Computed values

Nb3Cu (Pm-3m), on the lattice of Zr3Cu | DFT (PBEsol) | electronic DOS in a window of about ±0.2 eV centered on the Fermi energy 1.521 states/eV per atom | average Fermi velocity 3.110 10⁵ m/s
tetragonal LaRu₂Cd₂B (P4/mmm), +1.5% biaxial strain in the (001) plane | DFT (r2SCAN) | electronic DOS in a window of about ±0.2 eV centered on the Fermi energy 0.572 states/eV per atom | E_strained − E_unstrained 5.671 meV/atom | half-trace of the in-plane stress tensor (compression negative) 3.347 GPa
rhombohedral Ni₃Cu₃In₂ (R-3m) | DFT (PBE) | electronic DOS in a window of about ±0.2 eV centered on the Fermi energy 0.539 states/eV per atom
MgAl (P2/m), -0.5% uniaxial strain along [001] | DFT-LDA (remark: doubtful) | electronic DOS in a window of about ±0.2 eV centered on the Fermi energy 0.444 states/eV per atom